## clean Co(0001), intact adsorbed N2O, surface concentration Γ = 1.19 nm⁻²
r²SCAN on r²SCAN+rVV10 geometries results
remark: at best metastable, as a reacted form is lower
work function after adsorption: 5.43 eV

## O-covered Ir(111) (0.25 ML, fcc sites, 2×2), intact adsorbed SiH2(NMe2)2, surface concentration Γ = 0.98 nm⁻²
r²SCAN on r²SCAN+rVV10 geometries results
remark: at best metastable, as a reacted form is lower
work function after adsorption: 4.26 eV

## distorted form of the adsorbate-free c-TaN(100) surface, intact adsorbed Hf(NEtMe)4, surface concentration Γ = 0.65 nm⁻²
r²SCAN on r²SCAN+rVV10 geometries results
remark: the thin slab distorts; the surface is metastable, as it has a lower form
work function after adsorption: 2.28 eV

## bare W(110), reacted Si(nPr)(OMe)3 (split into C5H13O2Si (on W) and CH3O (on W)), coverage 0.67 per nm²
r²SCAN on r²SCAN+rVV10 geometries results
remark: other products may be lower
work function after adsorption: 3.89 eV

## clean Cu(100), reacted SiHCl3 (split into Cl2HSi (on Cu) and Cl (on Cu)), surface concentration Γ = 0.99 nm⁻²
r²SCAN on r²SCAN+rVV10 geometries results
remark: other products may be lower
work function after adsorption: 4.92 eV